At the DFT-HSE06 level, an Al atom occupying a Hf lattice site paired with a F atom occupying an O lattice site (Al_Hf–F_O) in polar orthorhombic hafnia (Pca2₁, No. 29) (charge -1, spin 1/2, on the O site with 3 Hf at a mean 2.10 Å, about C1 symmetry, nucleus: Hf with 6 O at 2.05 to 2.38 Å and 1 F at 2.47 Å, with the most spin) (remark: hardly checked against measurements for such a metal; this charge is never the stable one; the electron may be partly the host's own; the orbital term is left out, and may be large; the isotropic part lacks core polarization) shows a smallest-magnitude principal value of the ¹⁷⁷Hf hyperfine tensor of 7.52 MHz, a principal component of A(¹⁷⁷Hf) with the second-largest magnitude of 10.2 MHz and a largest-magnitude principal value of the ¹⁷⁷Hf hyperfine tensor of 28.4 MHz.